DFT results

CuPd₂Hf (space group Pmmn, No. 59) | BEEF-vdW | energy of formation: -0.60 eV/atom
AuPdSb₄ (space group P4/mmm, No. 123) | MS-B86bl | energy of formation: -0.18 eV/atom
Mn2PtPd (space group Pmmm) | DFT-PBEsol (remark: not the ground state; doubtful) | energy of formation: -0.17 eV/atom
GaScZn₄O₇ (space group P6₃/mmc, No. 194) | MACE-MPA-0+D3(BJ) (machine-learned potential) | energy of formation: -2.09 eV/atom
Lu2Sc6SbAs7 (space group Imm2) | SevenNet-l3i5 (machine-learned potential) | energy of formation: -1.32 eV/atom
CrNa₆S₄ (space group P6₃mc, No. 186) | PET-OMat-S (machine-learned potential) | energy of formation: -0.94 eV/atom
Li3AsO4 (space group P-43n) | WC (remark: doubtful: it includes the strain energy of another functional's geometry) | energy of formation: -1.77 eV/atom; vs experiment: Li3AsO4 (Pmn21): formation enthalpy = -1702.4 kJ/mol, or -2.2055 eV/atom (298 K)
FeMoS4Cl (space group P4/nmm) | r²SCAN+rVV10 | energy of formation: -0.47 eV/atom
SnTi₄Sb (space group P6̄m2, No. 187) | RPA@r²SCAN | energy of formation: -0.40 eV/atom
Mo₃HfN₄ (space group C2/m, No. 12) | vdW-DF-cx | energy of formation: -1.09 eV/atom
PtNi₃Y₄ (space group P4/mmm, No. 123) | DFT-PBEsol | energy of formation: -0.55 eV/atom
Nb₄Ta₂Ti (space group C2/m, No. 12) | DFT-r2SCAN | energy of formation: 0.02 eV/atom
Zr₄ZnC₂Bi (space group P6̄m2, No. 187) | DFT-HSE06 (remark: doubtful: it includes the strain energy of another functional's geometry) | energy of formation: -0.71 eV/atom
GaYN2 (space group P-3m1) | rev-vdW-DF2 | energy of formation: -0.91 eV/atom
Hf4C3Se (space group Cmmm) | DFT-r2SCAN | energy of formation: -1.05 eV/atom
SnZnCu₂Se₃Te (space group Cm, No. 8) | SevenNet-l3i5 (machine-learned potential) | energy of formation: -0.35 eV/atom
SnCuHf (space group P6̄2m, No. 189) | OFR2 (remark: doubtful: it includes the strain energy of another functional's geometry) | energy of formation: -0.24 eV/atom
Zn₂Rh₄TiMg (space group P4/mmm, No. 123) | DFT-r2SCAN | energy of formation: -0.69 eV/atom
Al3SiCP2N (space group Cm) | DFT-PBEsol | energy of formation: -0.36 eV/atom
AlAg₇ (space group Fm3̄m, No. 225) | DFT-HSE06 | energy of formation: -0.03 eV/atom
AlB₅N₃Sb₃ (space group Amm2, No. 38) | DFT-HSE06 (remark: doubtful: it includes the strain energy of another functional's geometry) | energy of formation: 0.31 eV/atom
Ca2LaGaCu2Se6 (space group Pm) | SevenNet-l3i5 (machine-learned potential) | energy of formation: -1.16 eV/atom
Sn₂ScLa₂ (space group Immm, No. 71) | SevenNet-l3i5 (machine-learned potential) | energy of formation: -0.72 eV/atom
Ba2SrV2O8 (space group R-3m) | RPA@r²SCAN | energy of formation: -3.02 eV/atom
SnSi₉C₂ (space group P3m1, No. 156) | rMS-RPBEl (remark: doubtful: it includes the strain energy of another functional's geometry) | energy of formation: 0.65 eV/atom
Ni₉PtFeMn (space group P4mm, No. 99) | DFT-PBEsol | energy of formation: -0.07 eV/atom
Zn2SSe (space group I41/amd) | PET-OMat-S (machine-learned potential) | energy of formation: -0.44 eV/atom
MgSb2 (space group Cmce) | LAK (remark: doubtful: it includes the strain energy of another functional's geometry) | energy of formation: -0.08 eV/atom
HgAgRbS₂ (space group I4̄m2, No. 119) | DFT-r2SCAN | energy of formation: -0.56 eV/atom
BiO2 (space group I41/amd) | DFT-HSE06 (remark: doubtful: it includes the strain energy of another functional's geometry) | energy of formation: -0.82 eV/atom
Hg₃Cd₃S₂Te₄ (space group P3m1, No. 156) | DFT (LDA) (remark: doubtful: it includes the strain energy of another functional's geometry) | energy of formation: -0.23 eV/atom
Ni₃Pt₄W (space group I4/mmm, No. 139) | PET-OMat-S (machine-learned potential) | energy of formation: -0.18 eV/atom